Ge$_{3}$P$_{4}$ [Fd$\bar{3}$m, cubic] by PBEsol => electronic DOS in a window of about ±0.4 eV centered on the Fermi energy 0.492 states/eV per atom
ZrTi2MoSi8 [C222], -3.6% uniaxial strain along [001] by PW91 => electronic DOS in a window of about ±0.4 eV centered on the Fermi energy 0.361 states/eV per atom
TaNbB$_{2}$ [Pm, monoclinic] by PBEsol => electronic DOS in a window of about ±0.4 eV centered on the Fermi energy 0.218 states/eV per atom
Cu2SSe [P3m1], -0.5% uniaxial strain along [11-20] by LDA => electronic DOS in a window of about ±0.4 eV centered on the Fermi energy 0.329 states/eV per atom
Zr2WVO8 [Cmmm] by r2SCAN => electronic DOS in a window of about ±0.4 eV centered on the Fermi energy 0.292 states/eV per atom, spin polarisation in the vicinity of the Fermi level 71.23 %, maximum local spin moment 1.942 μ_B
WSiC$_{2}$ [Pm, monoclinic], +1% [010] uniaxial strain by r2SCAN => electronic DOS in a window of about ±0.4 eV centered on the Fermi energy 0.316 states/eV per atom, energy difference ΔE with respect to the unstrained lattice 1.112 meV per atom, σ$_{uniaxial}$ (tensile > 0) 3.244 GPa
FeCoSn$_{2}$ [P6/mmm, hexagonal], +3.6% biaxial (0001) strain at constant perpendicular cell length by PBEsol => electronic DOS in a window of about ±0.4 eV centered on the Fermi energy 0.900 states/eV per atom, spin polarisation in the vicinity of the Fermi level -10.54 %, maximum local spin moment 2.210 μ_B
InLiSe [C2/m, monoclinic] by PBE => electronic DOS in a window of about ±0.4 eV centered on the Fermi energy 0.154 states/eV per atom